Calculated properties

An interstitial tantalum atom (Ta_i) in monoclinic HfO2 (overall spin moment 0 μB when the defect charge is +3, 1 μB when it is +2) was studied in HISS (remark: the spin is unsure), where its ΔQ in the one-dimensional configuration coordinate diagram (+3/+2) equals 2.78 amu^½ Å and its peak atomic displacement for the +3/+2 charge-state pair equals 0.17 Å.